| formula | space group | method | result |
|---|---|---|---|
| (I2)(AsF6) | C2/m | r2SCAN+rVV10 | distance to the next valence band 0.61 eV |
| Rh3Ir2Pt | P4/mmm | DFT-r2SCAN | formation energy 0.0 eV per atom |